Calculated properties

r2SCAN run on orthorhombic La-Au-Ga compound La2AuGa3 (Fmmm) finished: reflectance (450 nm) = 44 %, reflectance (550 nm) = 45 %, reflectance (633 nm) = 44 %, reflectance (650 nm) = 45 %
r2SCAN+rVV10 run on orthorhombic tantalum telluride (TaTe2) (Pnma) finished: reflectance (450 nm) = 34 %, reflectance (550 nm) = 34 %, reflectance (633 nm) = 39 %, reflectance (650 nm) = 40 %
r2SCAN run on ScHf3 (Pmmn) finished: reflectance (450 nm) = 53 %, reflectance (550 nm) = 57 %, reflectance (633 nm) = 49 %, reflectance (650 nm) = 48 %
r2SCAN run on orthorhombic thulium ruthenium boride (TmRuB2) (Pnma) finished: reflectance (450 nm) = 41 %, reflectance (550 nm) = 53 %, reflectance (633 nm) = 51 %, reflectance (650 nm) = 50 %
r2SCAN+U run on MnCr2SbO8 (Cmmm) finished: reflectance (450 nm) = 23 %, reflectance (550 nm) = 20 %, reflectance (633 nm) = 18 %, reflectance (650 nm) = 17 %
r2SCAN run on Zr5TaRh6 (C2/m) finished: reflectance (450 nm) = 48 %, reflectance (550 nm) = 51 %, reflectance (633 nm) = 53 %, reflectance (650 nm) = 53 %
r2SCAN run on monoclinic ordered Hf0.75Zr0.25Si (Pm) finished: reflectance (450 nm) = 43 %, reflectance (550 nm) = 49 %, reflectance (633 nm) = 53 %, reflectance (650 nm) = 54 %
r2SCAN run on rhombohedral La-Y-Ni compound La3YNi8 (R3m) finished: reflectance (450 nm) = 57 %, reflectance (550 nm) = 57 %, reflectance (633 nm) = 55 %, reflectance (650 nm) = 55 %
r2SCAN run on hexagonal Hf-Al-Bi compound Hf6AlBi2 (P-62m) finished: reflectance (450 nm) = 39 %, reflectance (550 nm) = 57 %, reflectance (633 nm) = 55 %, reflectance (650 nm) = 54 %
r2SCAN+rVV10 run on trigonal platinum tin telluride (Pt2SnTe3) (P-3m1) finished: reflectance (450 nm) = 57 %, reflectance (550 nm) = 59 %, reflectance (633 nm) = 58 %, reflectance (650 nm) = 58 %
r2SCAN run on tetragonal yttrium copper gold germanide (YCuAuGe2) (I-4m2) finished: reflectance (450 nm) = 49 %, reflectance (550 nm) = 45 %, reflectance (633 nm) = 50 %, reflectance (650 nm) = 51 %
r2SCAN run on orthorhombic Er-Ni-Ga compound ErNiGa2 (Cmcm) finished: reflectance (450 nm) = 48 %, reflectance (550 nm) = 53 %, reflectance (633 nm) = 60 %, reflectance (650 nm) = 60 %
r2SCAN run on tetragonal V-Cr-Mn compound VCrMn2 (P4/mmm) finished: reflectance (450 nm) = 43 %, reflectance (550 nm) = 48 %, reflectance (633 nm) = 47 %, reflectance (650 nm) = 46 %
r2SCAN+rVV10 run on Ba2Pd2Ga (R-3m) finished: reflectance (450 nm) = 42 %, reflectance (550 nm) = 42 %, reflectance (633 nm) = 45 %, reflectance (650 nm) = 48 %
r2SCAN+rVV10 run on monoclinic ordered La3SbTe0.5S1.5 (C2/m) finished: reflectance (450 nm) = 30 %, reflectance (550 nm) = 25 %, reflectance (633 nm) = 23 %, reflectance (650 nm) = 23 %
r2SCAN run on tetragonal Sc-Co-Zn compound ScCo4Zn8 (I4/mmm) finished: reflectance (450 nm) = 52 %, reflectance (550 nm) = 51 %, reflectance (633 nm) = 56 %, reflectance (650 nm) = 56 %
r2SCAN+rVV10 run on monoclinic barium bismuth antimonide (BaBi2Sb) (C2/m) finished: reflectance (450 nm) = 55 %, reflectance (550 nm) = 53 %, reflectance (633 nm) = 55 %, reflectance (650 nm) = 56 %
r2SCAN run on IrPdZnGa (F-43m) finished: reflectance (450 nm) = 46 %, reflectance (550 nm) = 52 %, reflectance (633 nm) = 52 %, reflectance (650 nm) = 54 %
r2SCAN run on tetragonal Mg-Ag-Ga compound Mg3AgGa2 (P4/mmm) finished: reflectance (450 nm) = 72 %, reflectance (550 nm) = 76 %, reflectance (633 nm) = 86 %, reflectance (650 nm) = 87 %
r2SCAN run on tetragonal Zr-Ru-Pd-Ga compound ZrRuPdGa (I-4m2) finished: reflectance (450 nm) = 50 %, reflectance (550 nm) = 53 %, reflectance (633 nm) = 49 %, reflectance (650 nm) = 50 %
r2SCAN run on hexagonal manganese cobalt silicide (MnCoSi) (P-62m) finished: reflectance (450 nm) = 59 %, reflectance (550 nm) = 57 %, reflectance (633 nm) = 52 %, reflectance (650 nm) = 52 %
r2SCAN run on tetragonal zirconium cobalt silicide (ZrCo2Si2) (I4/mmm) finished: reflectance (450 nm) = 42 %, reflectance (550 nm) = 45 %, reflectance (633 nm) = 48 %, reflectance (650 nm) = 49 %
r2SCAN run on tetragonal La-Ir-Pt-Al compound La2IrPt3Al4 (P-4m2) finished: reflectance (450 nm) = 50 %, reflectance (550 nm) = 53 %, reflectance (633 nm) = 55 %, reflectance (650 nm) = 56 %
r2SCAN run on SrCoPdAl5 (Imm2) finished: reflectance (450 nm) = 50 %, reflectance (550 nm) = 51 %, reflectance (633 nm) = 51 %, reflectance (650 nm) = 50 %